Computed values

Q: What does r²SCAN give for VWMo3 (Cmcm, #63)?
A: The permittivity at 633 nm (ε1) is -0.75 and the permittivity at 633 nm (ε2) is 28.

Task: estimate the r²SCAN result for La3Pt2Ga3 (Cmcm, #63).
Answer: permittivity at 633 nm (ε1) -7.4 and permittivity at 633 nm (ε2) 13

Q: What does r²SCAN give for TaMo2Cr (F-43m, #216)?
A: The permittivity at 633 nm (ε1) is 2.2 and the permittivity at 633 nm (ε2) is 30.

Q: What does r²SCAN give for CaLa2Zn (P4/mmm, #123)?
A: The permittivity at 633 nm (ε1) is -8.3 and the permittivity at 633 nm (ε2) is 14.

Q: What does r2SCAN+rVV10 give for CoRhTe4 (P2/m)?
A: The permittivity at 633 nm (ε1) is 3.1 and the permittivity at 633 nm (ε2) is 20.

Task: estimate the r²SCAN result for Nb2RuIr (P4/mmm, #123).
Answer: permittivity at 633 nm (ε1) 16 and permittivity at 633 nm (ε2) 35

Task: estimate the r²SCAN result for Ru6PdP4 (P-6m2, #187).
Answer: permittivity at 633 nm (ε1) 4.0 and permittivity at 633 nm (ε2) 24

Task: estimate the r2SCAN+U result for Sr3Fe2NbO9 (P-3m1, #164).
Answer: permittivity at 633 nm (ε1) 3.9 and permittivity at 633 nm (ε2) 1.4

Q: What does r²SCAN give for HfNiPdAl (P63mc)?
A: The permittivity at 633 nm (ε1) is 3.3 and the permittivity at 633 nm (ε2) is 10.

Task: estimate the r²SCAN result for Fe4Pd5Cu (P4/mmm, #123).
Answer: permittivity at 633 nm (ε1) -6.5 and permittivity at 633 nm (ε2) 23

Q: What does r2SCAN+rVV10 give for Ba2CaPd4Bi3 (P-4m2, #115)?
A: The permittivity at 633 nm (ε1) is 0.04 and the permittivity at 633 nm (ε2) is 12.

Q: What does r²SCAN give for InGa2 (Imma, #74)?
A: The permittivity at 633 nm (ε1) is -43 and the permittivity at 633 nm (ε2) is 28.

Task: estimate the r²SCAN result for TaV3Ga2C2 (P3m1, #156).
Answer: permittivity at 633 nm (ε1) 7.1 and permittivity at 633 nm (ε2) 19

Q: What does r²SCAN give for Ca2GaGe3 (Fmmm, #69)?
A: The permittivity at 633 nm (ε1) is -2.6 and the permittivity at 633 nm (ε2) is 14.

Task: estimate the r²SCAN result for YAg5Zn2 (Immm, #71).
Answer: permittivity at 633 nm (ε1) -15 and permittivity at 633 nm (ε2) 9.6

Q: What does r²SCAN give for EuC2 (I4/mmm, #139)?
A: The permittivity at 633 nm (ε1) is 0.12 and the permittivity at 633 nm (ε2) is 2.6.